compound  symmetry  case  functional  remark  result  experiment
ordered WS$_{1.25}$Se$_{0.75}$  P3m1, trigonal  -0.5% equibiaxial strain in (0001)  GFN1-xTB (tight binding)  doubtful  orientationally averaged effective hole mass (harmonic average) 1.287 mₑ  -
ordered PdGe$_{0.25}$Si$_{0.75}$  R3, rhombohedral  -  DFT-LDA  -  DOS within ~0.2 eV of E$_F$ 0.281 states/eV per atom  -
ordered MnS$_{0.5}$Se$_{0.5}$  C222, orthorhombic  [001]–[100] shear strain: +2.25%  DFT (PBE)  -  avg. NN distance r$_{NN}$ 2.411 Å; shortest center-to-vertex distance in the Mn coordination polyhedron 2.379 Å; largest Mn–ligand distance in the first coordination shell 2.510 Å  -
bcc iron  -  -  WC  -  DOS within ~0.2 eV of E$_F$ 0.967 states/eV per atom; avg. Fermi velocity v$_F$ 4.047 10⁵ m/s; electron spin polarization in an energy window around E$_F$ 46.34 %; largest local spin magnetic moment μ$_{spin}$ 2.177 Bohr magnetons  ordered moment 2.18 μB (for Fe, spin moment, 3d plus 4s, neutron diffraction)